We ran rev-vdW-DF2 with HSE06 band edges on the Pd$_\text{i}$ defect in β-Ga$_{2}$O$_{3}$ (C2/m) (μ$_{i}$ = μ$_{i}$(pure element) for every species) (remark: a lower state may be missing; not checked against measurements) and found that its formation energy with Fermi level in mid gap is 3.72 eV and its most stable charge with Fermi level in mid gap is 2 e.
We ran r2SCAN with HSE06 band edges on the Zr$_\text{Al}$ defect in YAl$_{3}$N$_{4}$ (Cm) (atomically ordered alloy, substitution at the 2a Wyckoff site, 4 neighbouring N atoms, average site–N distance 1.95 Å, atoms exchanged with the pure elements) (remark: not checked against measurements) and found that its formation energy with Fermi level in mid gap is -1.01 eV and its most stable charge with Fermi level in mid gap is 1 e.
When Li on Zn's site in ZnInGaO4 (R3m) (with the pure elements as reservoirs) is calculated with rev-vdW-DF2 with HSE06 band edges (remark: not checked against measurements), the formation energy with Fermi level in mid gap is 0.50 eV and the most stable charge with Fermi level in mid gap is -1 e.
When the Mg$_\text{i}$ defect in ordered InAs$_{0.25}$P$_{0.75}$ (P$\bar{4}$3m) (ordered compound, μ$_{i}$ set to the pure elements) is calculated with r2SCAN+rVV10 with HSE06 band edges (remark: a lower state may be missing; not checked against measurements), the formation energy with Fermi level in mid gap is -0.05 eV and the most stable charge with Fermi level in mid gap is 2 e.
We ran r2SCAN with HSE06 band edges on the Zr$_\text{Si}$ defect in α-Si$_{3}$N$_{4}$ (P31c) (Wyckoff position 6c, 4-fold coordinated by N, mean distance 1.74 Å, elemental reservoirs) (remark: not converged with the cell's size; not checked against measurements) and found that its formation energy with Fermi level in mid gap is 0.59 eV and its most stable charge with Fermi level in mid gap is 0.00 e.
When the Sb$_\text{Al}$ defect in CuAu-I Ga$_{0.5}$Al$_{0.5}$As (ordered compound, μ$_{i}$ set to the pure elements) is calculated with rev-vdW-DF2 with HSE06 band edges (remark: not checked against measurements), the formation energy with Fermi level in mid gap is 2.74 eV and the most stable charge with Fermi level in mid gap is 1 e.
When the Ru$_\text{i}$ defect in α-SnO (μ$_{i}$ = μ$_{i}$(pure element) for every species) is calculated with r2SCAN+rVV10 with HSE06 band edges (remark: an unsure finite-size correction; a lower state may be missing; not checked against measurements), the formation energy with Fermi level in mid gap is 3.15 eV and the most stable charge with Fermi level in mid gap is 2 e.
We ran r2SCAN with HSE06 band edges on the Cu$_\text{Ti}$ defect in rhombohedral BaTiO$_{3}$ (μ$_{i}$ = μ$_{i}$(pure element) for every species) (remark: not checked against measurements) and found that its formation energy with Fermi level in mid gap is 8.82 eV and its most stable charge with Fermi level in mid gap is -2 e.